Computed values

| formula | symmetry | functional | remark | computed band gap [eV] |
|---|---|---|---|---|
| monoclinic Ca₃MnFe₂O₈ | P2₁ | HSE06 | - | 3.05 |
| ZnCoGe2O6 | P21/c | HSE06 | - | 3.07 |
| tetragonal DyCu₂Ge₂ | I4/mmm | r²SCAN | 4f levels left out | 0.00 |
| monoclinic YFe₂O₄ | C2/m | HSE06 | - | 0.87 |
| triclinic Mn₈O₁₃F₃ | P1 | HSE06 | - | 0.99 |
| Ce4YN5 | I4/mmm | r²SCAN | - | 0.00 |
| monoclinic Rb₂VI₄Br₂ | C2/m | HSE06 | - | 1.04 |
| monoclinic Li₄InTcO₆ | C2 | HSE06 | - | 1.53 |
| orthorhombic CrMoO₄ | Cmmm | GW (G₀W₀@HSE06) | - | 1.10 |
| monoclinic MnH₂S₂ | C2/m | HSE06 | - | 0.96 |
| monoclinic MoPt₄Cu | C2/m | r²SCAN | - | 0.00 |
| tetragonal Na₂AmCl₆ | P4₂/mnm | HSE06 | - | 1.89 |
| monoclinic Na₂Cu₂ThS₄ | C2/m | HSE06 | - | 1.84 |
| cubic NaPd₃O₄ | Pm-3n | HSE06 | - | 0.00 |
| triclinic NaPuH₂Br₈ | P-1 | HSE06 | - | 1.52 |
| orthorhombic BaSbO₂At | Cmcm | HSE06 | - | 3.42 |
| triclinic Fe₆OF₁₁ | P1 | HSE06 | - | 1.76 |
| EuCuSeF | P4/nmm | HSE06 | - | 2.03 |
| hexagonal Ta₂PdGa₃ | P6₃/mmc | r²SCAN | - | 0.00 |
| cubic CeCu₆O₈I | Fm-3m | HSE06 | - | 0.00 |
| Y2CO | R-3m | HSE06 | - | 0.37 |
| La2AuZn3Al4 | P-4m2 | r²SCAN | - | 0.00 |
| monoclinic Na₃La₂ScTe₆ | C2/m | r2SCAN+rVV10 | - | 1.52 |
| rhombohedral Rb₃La₃ZrSe₈ | R-3m | HSE06 | - | 2.46 |
| rhombohedral Rb₂PbCr₂O₈ | R-3m | HSE06 | - | 3.63 |
| tetragonal Rb₃RuOF₅ | I4mm | HSE06 | - | 3.31 |
| monoclinic Ca₂Au₂InGa₃ | Cm | r²SCAN | - | 0.00 |
| CsCl-type PrZn | - | r²SCAN | 4f levels left out | 0.00 |
| cubic TaNbMoFe | F-43m | r²SCAN | - | 0.00 |
| triclinic C₂₄H₁₈N₆O₂ | P-1 | HSE06 | - | 2.47 |
| orthorhombic Ba₂ReO₃N | Cmcm | HSE06 | - | 0.00 |
| BiTeO4 | C2 | HSE06 | - | 3.74 |